First-principles data

Formula	Space group	Theory	Cell volume per atom [Å3/atom]
Al3TiLa2O9	No. 65	DFT-PBE	10.6